zinc-blende GeSi [F-43m, no. 216], complex formed by P incorporated on the Ge sublattice and interstitial O, ordered alloy host, Cs-symmetric defect with charge +1 / PBEsol at r²SCAN's lattice / bond length r(O–Si) at the defect centre (64-site cell, one-point Brillouin-zone sampling): 1.616 Å / average P–Si bond length (4 bonds of the defect P, 64-site supercell, single k-point): 2.338 Å
bare α-quartz SiO2(0001), closed by siloxane bridges, surface O atom (bonded to 2 Si, and to Al of the adsorbate; 0.1 Å above the adsorbate-free surface's top heavy atom) beside intact adsorbed AlMe2Cl, coverage 0.70 per nm² / r²SCAN+rVV10 / oxygen–silicon bond length: 1.65 Å / oxygen–aluminum bond distance to the adsorbate: 2.25 Å